{"formula": "an intermediate of the gas-phase ligand exchange RuHCl(CO)3 + BH3 → RuH2(CO)3 + BH2Cl", "case": "singlet, with both the old and the new bonds", "xc": "ωB97X-D3(BJ)", "r(B–Cl) for the bond made in the reaction [Å]": 1.90, "MBO(B–Cl) for the bond formed during the reaction": 0.82}
{"formula": "gaseous BCl2(NiPr2)⁺", "case": "doublet, cation of: dichloro(diisopropylamino)borane", "xc": "ωB97X-D3(BJ)", "B–Cl distance (center to ligand) [Å]": 1.715, "distance between the boron and nitrogen atoms [Å]": 1.504, "θ(Cl–B–Cl) [deg]": 124, "chlorine–boron–nitrogen angle [deg]": 118}